DFT results

[r²SCAN] orthorhombic Se4 Sn1 Ti1 in Cmmm, #65: mean atomic volume = 25.2 Å3/atom
[GGA-PBE] trigonal C1 N4 Ta2 V3 in P3m1, #156: mean atomic volume = 9.7 Å3/atom
[PET-OMat-S (machine-learned potential)] monoclinic Ge4 Ni3 Pd1 in Pm, #6, under an applied pressure of 4.5 GPa: mean atomic volume = 14.0 Å3/atom
[PET-OMat-S (machine-learned potential)] monoclinic Ni1 Pd1 Pt2 Si4 in Pm, #6, +2% equibiaxial strain in (001): mean atomic volume = 14.8 Å3/atom